Calculated properties

| crystal | space group | case | theory | remark | result |
|---|---|---|---|---|---|
| orthorhombic NiGe | - | (100) surface plane, film 10.6 angstroms in thickness | PBEsol | - | E$_{surf}$ 2.0 J m-2 |
| intermetallic WIr | - | (100)-oriented slab, about 11 Å thick, with ruthenium in place of the outermost iridium | LDA | - | density of states within about 0.2 eV of the Fermi energy 0.833 states/eV per atom |
| trigonal InAlSb$_{2}$ (indium aluminum antimonide) | P3m1 | (11$\bar{2}$0) surface plane, film 8.9 angstroms in thickness | HSE06@PBE | - | VBM depth below vacuum 5.2 eV |
| cubic AlGa$_{3}$Sb$_{4}$ (aluminum gallium antimonide) | P$\bar{4}$3m | - | LAK | - | cell volume per atom 31 Å³ per atom |
| 3R-MoSSe | R3m | two-dimensional crystal, 1 monolayer | PBE+D3(BJ) | doubtful | VBM depth below vacuum 5.2 eV |
| trigonal CdZn$_{5}$S$_{3}$O$_{3}$ | P3m1 | - | LDA | doubtful | elastic constant C$_{44}$ 21.44 GPa; ν (Hill average) 0.380; aggregate compressional wave velocity V$_{P}$ 5.196 km s⁻¹; speed of sound (shear waves, polycrystal) 2.285 km s⁻¹; Debye temperature from elastic wave velocities 308.0 K |
| tetragonal intermetallic Na$_{2}$SnBi$_{5}$ | I4/mmm | - | PBEsol | - | density of states within about 0.4 eV of the Fermi energy 0.528 states/eV per atom |
| Mo3GeSi5 | Fmm2 | Sb substituting for Si (next to 3 Ge, 5 Mo and 2 Si), 1 in 15 | PET-OMAD-S (machine-learned potential) | - | substitutional energy 2.1 eV |
| Mg3P2 | P-3m1 | (11-20) surface, 6.2 Å film | PBEsol | - | average distance from each atom to its closest neighbor 2.551 angstrom; slab thickness between the outermost nuclei 4.380 angstrom; shortest nearest-neighbor distance 2.504 angstrom |
| rhombohedral Bi$_{2}$Se$_{3}$ | R$\bar{3}$m | two-dimensional crystal, N = 3 layers | r2SCAN+D3(BJ) | - | EA 5.1 eV |
| beta-Ge$_{3}$N$_{4}$ | P6$_{3}$/m | - | PBE0@PBE | - | calculated bandgap energy 4.0 eV |
| ZnCo$_{3}$Br$_{8}$ (zinc cobalt bromide) | - | two-dimensional crystal | r²SCAN | - | magnetic moment per atom 0.8 μB/atom |